First-principles data

## SnSi5Ge5C (Pm), Sb substituting for Si (site 1 of 5), 1 in 10
GFN1-xTB (tight binding) results
density of states within about 0.4 eV of the Fermi level: 0.198 states/eV per atom

## ZrC (I4/mmm)
PBEsol results
density of states within about 0.4 eV of the Fermi level: 0.164 states/eV per atom
Drude plasma energy (mean over directions): 3.173 eV
Drude plasma energy (in the basal plane): 3.180 eV
resistivity times mean free path, ρλ (mean over directions): 31.51 10⁻¹⁶ Ω m²
resistivity times mean free path, ρλ (in the basal plane): 31.62 10⁻¹⁶ Ω m²
resistivity times mean free path, ρλ (along c): 31.30 10⁻¹⁶ Ω m²

## InBi (P4/nmm), substitutional Sn impurity at the Bi site (Sn_Bi), doped with 12.5% tin and biaxially strained by +0.5% in the (001) plane
PBE results
density of states within about 0.4 eV of the Fermi level: 0.431 states/eV per atom

## Mg2Pb (Fm-3m), In substituting for Mg, 1 in 16
r²SCAN+SOC results
density of states within about 0.4 eV of the Fermi level: 0.162 states/eV per atom